First-principles data

Task: estimate the PBE result for Cr4Ir7Ge6 (Im-3m).
Answer: maximum local spin moment 3.180 μB

Q: What does PBE+U give for Rb2CoP2O7 (Cc)?
A: The maximum local spin moment is 2.720 μB.